Relaxed structures from a DFT study of Ag on Al's site in InAlP2 (P-4m2)

They can include metastable forms and reference structures, such as a clean host or a free molecule. Learned potentials proposed many of the starting structures, and made any amorphous part.

A periodic cell (1 Ag, 23 Al, 24 In and 48 P atoms, charge +1, atomic moments summing to 1.7 μB), relaxed in r2SCAN:
96
Lattice="0 8.0328 11.3876 8.0328 -12.0491 0 8.0328 12.0491 0" pbc="T T T"
In 8.036 -8.033 0.009
In 4.01 -0.003 0.015
In 12.046 0.004 0.002
In 8.032 12.036 0.003
P 7.945 -10.052 1.528
P 8.031 -2.005 1.546
P 12.05 -2.006 1.546
P 4.099 2.024 1.532
P 8.053 2.015 1.544
P 12.031 2.012 1.548
P 4.024 6.029 1.545
P 8.032 6.017 1.546
P 12.049 6.023 1.549
P 8.025 10.028 1.546
P 8.031 -6.021 1.551
P 4.014 -2.017 1.555
Al 6.021 -6.024 2.847
Al 10.047 -5.977 2.834
Al 6.024 -2.011 2.847
Al 10.039 -1.99 2.837
Al 6.059 2.013 2.85
Al 10.038 2.009 2.848
Al 6.027 6.026 2.847
Al 10.038 6.005 2.837
Al 6.02 10.038 2.848
Al 10.032 9.992 2.839
Ag 2.003 2.005 2.857
Al 14.019 2.004 2.856
P 6.028 -4.017 4.147
P 10.045 -3.985 4.146
P 6.028 0 4.14
P 10.042 0.005 4.144
P 14.054 -0.007 4.146
P 6.032 4.021 4.147
P 10.045 4.012 4.149
P 14.06 4.017 4.144
P 6.026 8.031 4.143
P 2.025 4.115 4.158
P 10.04 7.999 4.15
P 10.024 11.948 4.161
In 8.045 -8.026 5.674
In 8.038 -4.014 5.691
In 4.01 0 5.674
In 8.034 0 5.694
In 12.046 0 5.696
In 4.022 4.032 5.689
In 8.037 4.018 5.697
In 12.05 4.014 5.694
In 4.019 8.04 5.689
In 8.03 8.026 5.69
In 12.05 8.022 5.689
In 8.027 12.037 5.693
P 8.035 -2.007 7.246
P 4.014 2.007 7.228
P 8.033 2.008 7.246
P 12.049 2.007 7.248
P 4.015 10.042 7.248
P 12.049 10.036 7.24
P 8.037 14.062 7.229
P 8.035 -6.019 7.25
P 4.018 6.043 7.253
P 8.029 6.025 7.252
P 12.049 6.02 7.25
P 8.027 10.022 7.254
Al 6.03 -2.006 8.539
Al 10.04 -2.008 8.542
Al 6.022 2.012 8.534
Al 10.039 2.009 8.544
Al 2.009 6.024 8.545
Al 6.021 6.023 8.545
Al 10.038 6.024 8.541
Al 14.055 6.014 8.54
Al 6.017 10.038 8.543
Al 10.038 10.04 8.539
Al 6.028 14.065 8.529
Al 10.04 14.061 8.53
P 6.021 0.002 9.833
P 10.042 -0.003 9.844
P 2.01 4.014 9.833
P 6.024 4.016 9.834
P 10.042 4.017 9.837
P 14.06 4.013 9.835
P 2.008 8.036 9.846
P 6.022 8.034 9.844
P 10.043 8.032 9.837
P 14.052 8.032 9.83
P 6.034 12.054 9.82
P 10.043 12.052 9.825
In 4.016 4.012 11.381
In 8.031 4.018 11.381
In 12.052 4.021 11.381
In 8.032 8.038 11.386
In 8.034 12.049 11.377
In 12.044 12.049 11.383
In 4.027 12.06 11.383
In 8.034 16.056 11.38

A periodic cell (InAlP2), relaxed in HSE06:
{"group": "P-4m2", "cell": {"a": 4.016, "c": 5.694}, "sites": [["Al", "1d", 0, 0, 0.5], ["In", "1b", 0.5, 0.5, 0], ["P", "2g", 0, 0.5, 0.7276]]}

The host's own cell (1 Al, 1 In and 2 P atoms), relaxed in HSE06 with the lattice held:
4
Lattice="4.0164 0 0 0 4.0164 0 0 0 5.6938" pbc="T T T"
In 0 0 0
P 0 2.008 1.549
Al 2.008 2.008 2.847
P 2.008 0 4.145

A periodic cell (1 Ag, 11 Al, 12 In and 24 P atoms, charge +3, net moment 1 μB), relaxed in HSE06:
48
Lattice="-4.0164 -8.0328 -5.6938 4.0164 -8.0328 5.6938 -8.0328 4.0164 5.6938" pbc="T T T"
Ag -3.733 -4.958 -2.904
Al -6.483 -6.052 -2.641
P -1.959 -8.071 -1.676
P -2.056 -12.072 -1.558
P -6.031 -8.057 -1.584
P -5.892 -4.027 -1.629
P -2.003 -3.826 -1.426
In -4 -7.967 -0.086
In -7.983 -4.136 -0.022
In 0.019 -4.084 0.046
In -3.968 -3.966 0.14
P -4.018 -9.983 1.469
P -8.009 -6.117 1.518
P -3.989 -6.047 1.53
P -0.002 -10.043 1.599
P 0.005 -6.074 1.604
P -8.103 -2.139 1.554
P -4.124 -1.959 1.606
P -0.031 -2.038 1.595
P -10.122 -2.693 2.275
Al -6.021 -10.055 2.772
Al -2.068 -10.01 2.81
Al -10.027 -6.093 2.788
Al -5.998 -6.063 2.803
Al -2.089 -2.038 2.834
Al 2.039 -9.941 2.925
Al -2.02 -6.071 2.879
Al -6.087 -2.058 2.944
P -5.906 -12.081 4.053
P -5.98 -8.08 4.111
P -6.006 -4.091 4.141
P -2.028 -4.037 4.116
P -2.039 -8.078 4.187
P -6.054 -0.029 4.161
P 2.077 -7.95 4.251
In -8.022 -7.695 5.439
In -7.848 3.77 5.591
In -4.055 -8.075 5.743
In -0.003 -8.069 5.682
In -4.003 -4.078 5.684
In -7.99 -3.975 5.665
In -0.052 -3.967 5.673
In -4.034 -0.091 5.683
P -4.066 -6.061 7.248
P -0.115 -6.016 7.153
P -4.014 -2.073 7.219
Al -2.068 -6.092 8.511
Al -5.98 -2.026 8.54

A periodic cell (1 Ag, 11 Al, 12 In and 24 P atoms, charge +2), relaxed in HSE06 with forces of up to 0.11 eV/Å left:
48
Lattice="-4.0164 -8.0328 -5.6938 4.0164 -8.0328 5.6938 -8.0328 4.0164 5.6938" pbc="T T T"
Ag -3.677 -5.076 -2.978
Al -6.306 -6.041 -2.737
P -1.985 -8.052 -1.691
P -6.038 -8.034 -1.566
P -5.866 -4.019 -1.626
P -2.045 -12.066 -1.541
P -2.021 -3.869 -1.484
In -4.003 -7.944 -0.071
In -4.061 -11.995 -0.008
In -7.958 -4.114 -0.039
In -0.045 -4.054 0.028
In -3.925 -3.918 0.124
P -4.008 -9.968 1.487
P -8.013 -6.085 1.528
P -4.006 -6.013 1.544
P 0.008 -10.012 1.613
P -0.01 -6.052 1.596
P -8.134 -2.135 1.556
P -0.042 -2.041 1.619
P -4.134 -1.939 1.632
P -10.158 -2.897 2.099
Al -6.018 -10.043 2.787
Al -2.048 -10.003 2.831
Al -10.03 -6.076 2.807
Al -6.016 -6.051 2.83
Al -2.03 -6.057 2.884
Al -6.113 -2.033 2.948
Al -2.093 -2.015 2.86
Al 2.032 -9.944 2.984
P -5.911 -12.076 4.052
P -6.006 -8.076 4.145
P -2.033 -4.025 4.135
P -2.043 -8.059 4.204
P -6.021 -4.067 4.153
P -6.072 -0.009 4.178
P 2.087 -7.92 4.261
In -8.036 -7.801 5.563
In -7.836 3.776 5.619
In 0.004 -8.049 5.699
In -4.015 -4.058 5.705
In -8.017 -3.971 5.662
In -4.045 -0.055 5.687
In -4.067 -8.06 5.765
P -0.074 -6.004 7.181
P -4.017 -2.044 7.233
P -4.066 -6.038 7.272
Al -2.047 -6.08 8.514
Al -5.998 -2.006 8.545

A periodic cell (1 Ag, 11 Al, 12 In and 24 P atoms, charge +1, net moment 3 μB), relaxed in HSE06:
48
Lattice="-4.0164 -8.0328 -5.6938 4.0164 -8.0328 5.6938 -8.0328 4.0164 5.6938" pbc="T T T"
Al -6.076 -6.027 -2.822
P -6.019 -4.012 -1.552
P -2.024 -12.065 -1.545
P -2.022 -8.137 -1.522
P -6.031 -8.041 -1.55
P -2.019 -3.91 -1.528
In -8.027 -8.038 0.012
In -4.041 -8.036 0.013
In -8.03 -4.034 0.005
In -4.037 -4.017 0.017
P -0.102 -14.046 1.514
P -0.017 -10.046 1.547
P -8.017 -6.03 1.55
P -4.015 -6.027 1.543
P -0.001 -6.027 1.541
P -7.923 -2.003 1.515
P -4.005 -2.002 1.544
P -0.008 -2.003 1.548
P -4.022 -10.046 1.554
Al -10.034 -6.071 2.81
Al -2.009 -6.021 2.84
Ag -10.041 -2.012 2.836
Al -6.025 -10.042 2.857
Al -2.021 -10.035 2.85
Al -6.015 -6.026 2.854
Al -5.975 -2.007 2.89
Al -2.005 -2.013 2.854
P -2.002 -8.029 4.137
P -2.007 -4.018 4.138
P -6.019 -12.047 4.157
P -6.017 -8.034 4.151
P 1.994 -8.014 4.151
P -6.015 -4.024 4.154
P -6.02 0.007 4.157
In -8.032 -8.009 5.668
In -4.01 -8.005 5.689
In -0.009 -8.028 5.699
In -8.02 -4.015 5.685
In -4.001 -4.011 5.697
In -0.013 -4.013 5.697
In -8.025 -0.001 5.691
In -8.031 4.001 5.679
P -4.007 -6.016 7.243
P -0.022 -6.02 7.233
P -4.01 -2.009 7.247
Al -6.025 -5.974 8.5
Al -6.023 -2.008 8.518
Al -2.011 -6.022 8.556

A periodic cell (1 Ag, 11 Al, 12 In and 24 P atoms, net moment 2 μB), relaxed in HSE06:
48
Lattice="-4.0164 -8.0328 -5.6938 4.0164 -8.0328 5.6938 -8.0328 4.0164 5.6938" pbc="T T T"
Al -6.125 -6.03 -2.855
P -6.036 -8.037 -1.553
P -6.041 -4.024 -1.56
P -2.022 -12.059 -1.548
P -2.017 -8.12 -1.521
P -2.01 -3.93 -1.53
In -0.026 -16.044 0.01
In -0.015 -12.071 0.007
In -8.021 -8.03 0.018
In -4.033 -8.037 -0.005
In -8.015 -3.985 0.038
In -4.034 -4.026 -0.015
P -0.021 -10.048 1.533
P -4.018 -6.028 1.538
P 0.005 -6.025 1.526
P -3.95 -2.011 1.53
P 0.017 -2.003 1.537
P -0.152 -14.058 1.565
P -4.03 -10.043 1.555
P -8.006 -6.019 1.556
P -7.883 -1.991 1.582
Ag -10.05 -2.011 2.724
Al -2.021 -10.042 2.848
Al -10.025 -6.056 2.817
Al -2.004 -6.023 2.828
Al -1.974 -2.013 2.847
Al -6.026 -10.041 2.876
Al -6.008 -6.034 2.869
Al -5.923 -2.001 2.852
P -2.011 -8.026 4.125
P 1.991 -8.021 4.139
P -5.998 -4.015 4.148
P -2.002 -4.022 4.136
P -6.026 -12.035 4.191
P -6.016 -8.041 4.181
P -6.005 0.005 4.156
In -3.99 -8.041 5.718
In -0.015 -8.032 5.688
In -8.02 -4.017 5.668
In -3.997 -4.013 5.702
In -0.01 -4.017 5.7
In -8.024 0.004 5.675
P -4.027 -6.017 7.244
P -0.082 -6.025 7.235
P -4.009 -2.007 7.254
Al -6.042 -5.99 8.507
Al -6.028 -2.008 8.523
Al -2.045 -6.009 8.574

A periodic cell (1 Ag, 11 Al, 12 In and 24 P atoms, charge -2), relaxed in HSE06:
48
Lattice="-4.0164 -8.0328 -5.6938 4.0164 -8.0328 5.6938 -8.0328 4.0164 5.6938" pbc="T T T"
Al -6.048 -6.033 -2.911
Al -1.995 -10.041 -2.794
P -2.028 -12.072 -1.575
P -6.007 -4.047 -1.578
P -1.996 -8.117 -1.504
P -6.014 -8.018 -1.541
P -2.006 -3.932 -1.51
In -0.04 -12.083 0.009
In -4.011 -12.049 0.006
In -3.973 -8.058 -0.006
In -0.028 -8.077 -0.001
In -8.027 -8.017 0
In -7.985 -3.984 0.007
In -3.986 -3.977 -0.017
In -0.037 -3.961 -0.006
P -0.098 -14.056 1.505
P -4.016 -6.016 1.529
P -0.001 -6.015 1.503
P -7.927 -2.011 1.513
P -4.041 -10.054 1.579
P 0.012 -10.07 1.562
P -8.026 -6.015 1.554
P -3.972 -1.989 1.574
P 0.04 -1.978 1.568
Al -2.001 -10.059 2.845
Al -1.996 -6.016 2.811
Al 1.986 -6.024 2.823
Ag -10.042 -2.011 2.833
Al -5.999 -1.996 2.812
Al -6.038 -10.055 2.885
Al 1.991 -10.039 2.9
Al -6.014 -6.027 2.851
Al -1.964 -1.988 2.851
P -1.999 -8.017 4.107
P 1.987 -8.006 4.118
P -6.028 -4.009 4.143
P -2.005 -4.014 4.14
P -6.036 -12.057 4.184
P -6.027 -8.033 4.165
P -6.032 0.001 4.158
In -3.983 -8.072 5.704
In -0.004 -8.037 5.688
In 3.97 -7.999 5.71
In -4.022 -4.029 5.692
P -4.047 -6.032 7.241
P -0.07 -6.027 7.242
P -4.015 -2.009 7.237
Al -2.055 -6.02 8.559

A periodic cell (1 Ag, 11 Al, 12 In and 24 P atoms, charge -1, net moment 1 μB), relaxed in HSE06:
48
Lattice="-4.0164 -8.0328 -5.6938 4.0164 -8.0328 5.6938 -8.0328 4.0164 5.6938" pbc="T T T"
In -4.044 -7.999 -5.644
Al -6.113 -6.031 -2.858
Al -2.001 -10.098 -2.817
P -2.028 -12.098 -1.557
P -2.013 -8.148 -1.557
P -6.045 -4.029 -1.552
P -2.012 -3.911 -1.58
P -6.031 -8.036 -1.541
In -0.036 -12.066 0.02
In -3.985 -8.067 -0.023
In -0.031 -8.066 -0.037
In -8.026 -8.015 0.019
In -4.005 -4.019 -0.039
In -0.025 -3.995 -0.033
In -8.012 -3.978 0.059
P -4.013 -6.034 1.519
P -0.007 -6.028 1.497
P -3.954 -2.018 1.538
P -0.147 -14.033 1.565
P -4.044 -10.053 1.569
P -0.008 -10.046 1.551
P -8.02 -6.019 1.57
P -7.899 -1.976 1.572
P 0.029 -2.009 1.551
Al -2.017 -10.051 2.847
Al 1.987 -9.982 2.847
Al -2.001 -6.022 2.814
Ag -10.049 -2.015 2.792
Al -5.942 -2 2.837
Al -1.969 -2.006 2.845
Al -6.032 -10.043 2.894
Al -6.005 -6.029 2.857
P -2.009 -8.023 4.121
P 2 -7.995 4.148
P -6.016 -4.01 4.143
P -2.011 -4.021 4.137
P -6.032 -12.039 4.209
P -6.022 -8.028 4.185
P -6.016 0.003 4.159
In -3.986 -8.037 5.722
In -0.008 -8.039 5.69
In -4.016 -4.011 5.696
In -0.006 -4.024 5.702
P -0.085 -6.031 7.243
P -4.007 -2.003 7.249
P -4.037 -6.008 7.251
Al -6.041 -2.014 8.511
Al -2.052 -6.008 8.579

A periodic cell (1 Ag, 11 Al, 12 In and 24 P atoms, charge +4), relaxed in HSE06 with forces of up to 0.13 eV/Å left:
48
Lattice="-4.0164 -8.0328 -5.6938 4.0164 -8.0328 5.6938 -8.0328 4.0164 5.6938" pbc="T T T"
Al -6.553 -6.001 -2.581
P -1.847 -8.163 -1.711
P -2.093 -12.099 -1.616
P -6.055 -8.037 -1.613
P -6.062 -3.967 -1.58
P -2.09 -3.561 -1.296
Ag -2.382 -5.857 -1.029
In -4.07 -8.068 -0.087
In -8.081 -4.075 -0.028
In 0.016 -3.93 0.071
In -4.198 -3.835 0.117
P -3.972 -6.021 1.43
P -0.067 -10.079 1.524
P -4.042 -10.022 1.463
P -8.02 -6.073 1.485
P -0.032 -6.025 1.503
P -8.047 -2.097 1.612
P -4.13 -1.882 1.626
P -0.04 -1.887 1.592
P -10.019 -2.548 2.394
Al -6.069 -10.042 2.731
Al -10.036 -6.165 2.703
Al -5.999 -6.045 2.747
Al -2.093 -10.005 2.798
Al -2.025 -6.05 2.823
Al -2.093 -2.021 2.813
Al -6.058 -2.016 2.974
P -5.988 -12.037 4.044
P -5.964 -8.063 4.046
P -2.075 -8.049 4.134
P 1.921 -7.985 4.087
P -5.986 -4.086 4.096
P -2.019 -4.029 4.066
P -6.095 0.03 4.153
In -8.03 -7.654 5.324
In -3.987 -4.072 5.63
In -0.065 -3.978 5.634
In -4.065 -8.082 5.704
In -0.066 -8.035 5.654
In -7.916 -4.026 5.68
In -4.063 -0.054 5.651
P -0.118 -5.998 7.145
P -4.06 -6.059 7.188
P -4.036 -2.059 7.151
Al -6.06 -5.939 8.42
Al -6.019 -2.019 8.44
Al -2.086 -6.052 8.488
In -4.02 -4.33 11.069

A periodic cell (1 Ag, 11 Al, 12 In and 24 P atoms), relaxed in HSE06:
48
Lattice="-4.0164 -8.0328 -5.6938 4.0164 -8.0328 5.6938 -8.0328 4.0164 5.6938" pbc="T T T"
In -4.026 -8.004 -5.639
Al -6.157 -6.023 -2.815
P -2.015 -8.164 -1.642
P -6.04 -8.051 -1.556
P -2.032 -3.882 -1.639
P -2.011 -12.096 -1.53
P -6.06 -4.008 -1.538
In -3.997 -8.043 -0.06
In -4.007 -4.021 -0.053
In -0.006 -12.06 0.043
In -8.018 -8.044 0.02
In -8.024 -3.999 0.079
P -4.031 -10.028 1.544
P -0.025 -10.015 1.533
P -4.005 -6.037 1.499
P -0.008 -6.028 1.493
P -3.942 -2.013 1.509
P 0.023 -2.032 1.527
P -0.165 -14.041 1.63
P -7.997 -6.046 1.565
P -7.878 -2.003 1.637
Al -2.028 -10.036 2.846
Al 1.982 -9.929 2.826
Al -10.025 -6.134 2.82
Al -2.007 -6.031 2.814
Ag -10.046 -2.007 2.798
Al -1.968 -2.02 2.832
Al -6.021 -10.034 2.884
Al -5.986 -6.044 2.858
Al -5.887 -2.007 2.866
P -2.036 -8.029 4.142
P -5.989 -4.025 4.143
P -1.999 -4.028 4.123
P -6.023 -12.03 4.209
P -6.01 -8.038 4.2
P 2.008 -7.977 4.164
P -6.006 0 4.162
In -8.049 -4.022 5.619
In -8.071 0.005 5.624
In -0.019 -8.022 5.683
In -3.987 -4.015 5.698
In -0.012 -4.011 5.699
In -4.005 -8.034 5.766
P -0.084 -6.019 7.237
P -4.027 -5.995 7.264
P -4.006 -2.017 7.258
Al -6.036 -2.006 8.515
Al -2.042 -6.006 8.588

A periodic cell (1 Ag, 11 Al, 12 In and 24 P atoms), relaxed in HSE06:
48
Lattice="-4.0164 -8.0328 -5.6938 4.0164 -8.0328 5.6938 -8.0328 4.0164 5.6938" pbc="T T T"
Al -6.13 -6.025 -2.841
P -6.04 -8.045 -1.562
P -6.057 -4.014 -1.554
P -2.015 -3.904 -1.553
P -2.015 -12.075 -1.546
P -2.023 -8.145 -1.548
In -0.026 -16.04 0.025
In -0.007 -12.067 0.02
In -8.018 -8.036 0.018
In -4.031 -8.046 -0.021
In -4.037 -4.028 -0.028
In -8.025 -3.987 0.058
P -0.027 -10.034 1.533
P -4.012 -6.036 1.523
P 0.002 -6.027 1.511
P -3.948 -2.012 1.521
P 0.021 -2.015 1.531
P -0.151 -14.054 1.587
P -4.038 -10.041 1.555
P -8.001 -6.031 1.562
P -7.89 -1.986 1.6
Al -2.029 -10.035 2.846
Al 1.986 -9.979 2.816
Al -10.025 -6.085 2.82
Al -2.002 -6.028 2.817
Ag -10.048 -2.009 2.765
Al -5.916 -2.003 2.849
Al -1.97 -2.019 2.836
Al -6.027 -10.04 2.886
Al -5.998 -6.038 2.864
P -2.019 -8.023 4.128
P 1.991 -8.007 4.143
P -5.988 -4.016 4.14
P -1.999 -4.027 4.125
P -6.029 -12.034 4.2
P -6.01 -8.038 4.187
P -5.998 0.001 4.152
In -8.023 -4.017 5.647
In -3.99 -8.035 5.735
In -0.02 -8.024 5.689
In -3.989 -4.014 5.699
In -0.009 -4.015 5.698
In -8.029 0.003 5.657
P -0.078 -6.019 7.24
P -4.025 -6.005 7.255
P -4.004 -2.01 7.256
Al -6.028 -2.01 8.518
Al -2.041 -6.007 8.58

A periodic cell (1 Ag, 11 Al, 12 In and 24 P atoms, charge +2, net moment 2 μB), relaxed in HSE06:
48
Lattice="-4.0164 -8.0328 -5.6938 4.0164 -8.0328 5.6938 -8.0328 4.0164 5.6938" pbc="T T T"
Ag -3.819 -4.991 -3.076
Al -6.371 -6.035 -2.756
P -2.053 -12.073 -1.564
P -1.911 -8.109 -1.625
P -6.018 -8.03 -1.597
P -5.928 -4.018 -1.611
P -2.03 -3.904 -1.502
In -3.991 -7.964 -0.079
In -7.988 -4.131 -0.035
In -11.929 -4.022 0.013
In -0.021 -4.027 0.014
In -3.968 -3.97 0.099
P -4.013 -9.985 1.472
P -8.002 -6.101 1.524
P -4.008 -6.036 1.539
P 0.006 -10.059 1.586
P -0.012 -6.042 1.569
P -8.035 -2.145 1.569
P -4.082 -1.959 1.588
P -0.012 -1.974 1.569
P -10.017 -2.66 2.395
Al -6.011 -10.038 2.794
Al -2.045 -10.007 2.813
Al -10.017 -6.1 2.795
Al -6.013 -6.07 2.841
Al -2.049 -2.018 2.829
Al 2.017 -9.959 2.943
Al -2.024 -6.059 2.869
Al -6.032 -2.045 2.941
P -5.964 -12.041 4.109
P -2.028 -4.024 4.114
P -6.03 -8.082 4.153
P -2.057 -8.064 4.187
P 2.049 -7.943 4.238
P -5.992 -4.076 4.152
P -6.05 -0.016 4.169
In -8.074 -7.985 5.605
In -0.02 -8.039 5.686
In -3.994 -4.069 5.701
In -7.961 -4.011 5.702
In -0.044 -3.972 5.663
In -4.02 -0.069 5.68
In -4.076 -8.072 5.751
P -0.135 -5.995 7.179
P -4.013 -2.054 7.227
P -4.072 -6.054 7.267
Al -6.013 -2.015 8.532
Al -2.086 -6.054 8.555

A periodic cell (1 Ag, 11 Al, 12 In and 24 P atoms, charge +2), relaxed in HSE06 with forces of up to 0.15 eV/Å left:
48
Lattice="-4.0164 -8.0328 -5.6938 4.0164 -8.0328 5.6938 -8.0328 4.0164 5.6938" pbc="T T T"
Ag -3.677 -5.097 -2.951
Al -6.342 -6.05 -2.714
P -1.996 -8.057 -1.704
P -6.047 -8.044 -1.561
P -5.856 -4.024 -1.631
P -2.04 -12.066 -1.534
P -2.016 -3.855 -1.49
In -4.007 -7.944 -0.071
In -7.946 -4.121 -0.054
In -4.059 -11.997 -0.005
In -11.805 -4.217 -0.014
In -0.049 -4.048 0.028
In -3.915 -3.915 0.122
P -4.008 -9.967 1.485
P -8.019 -6.088 1.522
P -4.001 -6.01 1.539
P -8.151 -2.148 1.54
P 0.015 -9.997 1.609
P -0.006 -6.049 1.597
P -0.048 -2.051 1.622
P -4.144 -1.94 1.631
P -10.189 -2.893 2.093
Al -6.016 -10.049 2.787
Al -2.044 -10.004 2.824
Al -10.038 -6.083 2.807
Al -6.016 -6.051 2.817
Al -2.026 -6.06 2.885
Al -6.128 -2.035 2.943
Al -2.101 -2.024 2.856
Al 2.042 -9.922 2.992
P -5.905 -12.082 4.048
P -5.997 -8.073 4.134
P -6.024 -4.069 4.145
P -2.033 -4.028 4.137
P -2.034 -8.065 4.203
P -6.081 -0.012 4.174
P 2.12 -7.908 4.291
In -8.022 -7.758 5.537
In 0.019 -8.052 5.695
In -4.017 -4.062 5.7
In -8.023 -3.958 5.655
In -4.058 -0.066 5.691
In -4.063 -8.064 5.763
P -0.084 -6.009 7.18
P -4.017 -2.051 7.235
P -4.072 -6.041 7.267
Al -2.058 -6.081 8.513
Al -5.993 -2.012 8.556

A periodic cell (1 Ag, 11 Al, 12 In and 24 P atoms, charge +1, net moment 1 μB), relaxed in HSE06:
48
Lattice="-4.0164 -8.0328 -5.6938 4.0164 -8.0328 5.6938 -8.0328 4.0164 5.6938" pbc="T T T"
In -4.028 -8.025 -5.669
Al -6.17 -6.032 -2.807
P -6.043 -8.057 -1.552
P -2.015 -8.125 -1.601
P -2.027 -3.927 -1.595
P -2.022 -12.078 -1.528
P -6.056 -4.011 -1.539
In -0.006 -12.055 0.014
In -8.018 -8.049 0.031
In -4.024 -8.035 -0.036
In -4.031 -4.043 -0.024
In -8.028 -4.018 0.066
P -4.029 -10.034 1.542
P -0.037 -10.033 1.536
P -4.01 -6.044 1.525
P -0.004 -6.039 1.526
P -3.946 -2.021 1.509
P 0.007 -2.03 1.53
P -0.174 -14.049 1.624
P -7.994 -6.044 1.571
P -7.857 -2.005 1.626
Ag -10.043 -2.013 2.681
Al -10.025 -6.105 2.795
Al -2.012 -6.037 2.836
Al -1.981 -2.03 2.845
Al -6.018 -10.038 2.882
Al -2.039 -10.038 2.852
Al -5.992 -6.043 2.872
Al -5.876 -2.011 2.886
P -2.004 -4.033 4.133
P -6.02 -12.032 4.204
P -6.011 -8.045 4.197
P -2.029 -8.041 4.15
P 1.998 -8.008 4.161
P -5.986 -4.028 4.156
P -5.999 -0.002 4.17
In -8.027 -4.013 5.637
In -8.042 -0.021 5.647
In -4.009 -8.015 5.749
In -0.02 -8.027 5.693
In -3.986 -4.015 5.71
In -0.021 -4.018 5.704
P -0.084 -6.024 7.237
P -4.019 -6.002 7.27
P -4.003 -2.018 7.268
Al -6.048 -5.952 8.493
Al -6.026 -2.013 8.517
Al -2.036 -6.013 8.594

A periodic cell (12 Al, 12 In and 24 P atoms), relaxed in DD-RSH-CAM:
48
Lattice="-4.0164 -8.0328 -5.6938 4.0164 -8.0328 5.6938 -8.0328 4.0164 5.6938" pbc="T T T"
In -4.015 -8.032 -5.693
Al -2.008 -10.042 -2.846
Al -6.025 -6.025 -2.846
Al -2.008 -6.025 -2.846
P -2.008 -12.05 -1.557
P -6.025 -8.033 -1.557
P -2.008 -8.033 -1.557
P -6.025 -4.017 -1.557
P -2.008 -4.017 -1.557
In -4.015 -12.049 0.001
In 0.001 -12.049 0.001
In -8.032 -8.032 0.001
In -4.015 -8.032 0.001
In 0.001 -8.032 0.001
In -8.032 -4.016 0.001
In -4.015 -4.016 0.001
In 0.001 -4.016 0.001
P -0.001 -14.057 1.555
P -4.017 -10.04 1.555
P -0.001 -10.04 1.555
P -8.034 -6.024 1.555
P -4.017 -6.024 1.555
P -0.001 -6.024 1.555
P -8.034 -2.008 1.555
P -4.017 -2.007 1.555
P -0.001 -2.007 1.555
Al -6.025 -10.042 2.848
Al -2.008 -10.042 2.848
Al 2.008 -10.042 2.848
Al -6.025 -6.025 2.848
Al -2.008 -6.025 2.848
Al 2.008 -6.025 2.848
Al -6.025 -2.009 2.847
Al -2.008 -2.009 2.848
P -6.025 -12.05 4.137
P -6.025 -8.033 4.137
P -2.008 -8.033 4.137
P 2.008 -8.033 4.137
P -6.025 -4.017 4.137
P -2.008 -4.017 4.137
P -6.025 -0.001 4.137
In -4.015 -8.032 5.695
In 0.001 -8.032 5.695
In -4.015 -4.016 5.695
P -4.017 -6.024 7.249
P -0.001 -6.024 7.249
P -4.017 -2.007 7.249
Al -2.008 -6.025 8.541

The host's own cell (1 Al, 1 In and 2 P atoms), relaxed in DD-RSH-CAM with the lattice held:
4
Lattice="4.0164 0 0 0 4.0164 0 0 0 5.6938" pbc="T T T"
In 0 0 0
P 0 2.008 1.554
Al 2.008 2.008 2.847
P 2.008 0 4.14

A periodic cell (1 Ag, 11 Al, 12 In and 24 P atoms, charge +3, net moment 1 μB), relaxed in DD-RSH-CAM:
48
Lattice="-4.0164 -8.0328 -5.6938 4.0164 -8.0328 5.6938 -8.0328 4.0164 5.6938" pbc="T T T"
Ag -3.747 -4.962 -2.93
Al -6.508 -6.046 -2.637
P -1.952 -8.077 -1.678
P -2.059 -12.075 -1.562
P -6.028 -8.052 -1.597
P -5.903 -4.026 -1.631
P -1.993 -3.839 -1.44
In -3.998 -7.963 -0.089
In -7.981 -4.137 -0.022
In 0.02 -4.076 0.051
In -3.964 -3.968 0.129
P -4.02 -9.981 1.471
P -8.01 -6.12 1.525
P -3.988 -6.046 1.536
P -0.002 -10.043 1.61
P 0.007 -6.07 1.613
P -8.094 -2.14 1.561
P -4.125 -1.961 1.606
P -0.031 -2.03 1.607
P -10.103 -2.707 2.273
Al -6.021 -10.056 2.771
Al -2.072 -10.012 2.809
Al -10.026 -6.097 2.79
Al -5.998 -6.064 2.802
Al -2.092 -2.036 2.831
Al 2.04 -9.943 2.934
Al -2.021 -6.071 2.879
Al -6.082 -2.059 2.945
P -5.905 -12.08 4.048
P -5.977 -8.081 4.104
P -6.006 -4.093 4.135
P -2.029 -4.035 4.107
P -2.039 -8.078 4.179
P -6.052 -0.03 4.157
P 2.083 -7.948 4.253
In -8.021 -7.696 5.438
In -7.839 3.794 5.611
In -4.054 -8.077 5.744
In -0.003 -8.069 5.68
In -4.003 -4.08 5.684
In -7.986 -3.974 5.671
In -0.057 -3.965 5.671
In -4.03 -0.092 5.682
P -0.13 -6.015 7.155
P -4.013 -2.075 7.225
P -4.071 -6.061 7.254
Al -2.078 -6.091 8.515
Al -5.979 -2.029 8.542

A periodic cell (1 Ag, 11 Al, 12 In and 24 P atoms, charge +2), relaxed in DD-RSH-CAM with forces of up to 0.15 eV/Å left:
48
Lattice="-4.0164 -8.0328 -5.6938 4.0164 -8.0328 5.6938 -8.0328 4.0164 5.6938" pbc="T T T"
Ag -3.672 -5.107 -3.006
Al -6.307 -6.026 -2.759
P -1.967 -8.051 -1.684
P -6.028 -8.023 -1.585
P -5.874 -4.009 -1.62
P -2.05 -12.071 -1.543
P -2.01 -3.893 -1.499
In -4.006 -7.939 -0.071
In -7.955 -4.12 -0.04
In -0.043 -4.039 0.035
In -3.918 -3.923 0.116
P -4.012 -9.965 1.483
P -8.012 -6.091 1.537
P 0.002 -10.026 1.618
P -4.008 -6.013 1.553
P -0.012 -6.047 1.6
P -8.109 -2.126 1.562
P -0.037 -2.013 1.627
P -4.136 -1.939 1.626
P -10.097 -2.936 2.092
Al -6.018 -10.035 2.787
Al -2.053 -10 2.829
Al -10.025 -6.083 2.813
Al -6.021 -6.054 2.84
Al -2.032 -6.049 2.883
Al -2.096 -2.007 2.851
Al 2.021 -9.955 2.983
Al -6.1 -2.03 2.957
P -5.912 -12.062 4.055
P -2.045 -4.013 4.125
P -6.022 -8.079 4.151
P -2.053 -8.054 4.194
P -6.012 -4.067 4.155
P -6.069 -0.002 4.181
P 2.072 -7.926 4.251
In -8.051 -7.874 5.602
In -7.851 3.809 5.62
In -0.01 -8.041 5.693
In -4.013 -4.059 5.714
In -8.006 -3.98 5.675
In -0.059 -3.959 5.675
In -4.031 -0.051 5.681
In -4.072 -8.053 5.758
P -0.09 -5.995 7.18
P -4.017 -2.038 7.235
P -4.07 -6.042 7.284
Al -2.053 -6.072 8.524
Al -6.002 -2.007 8.544
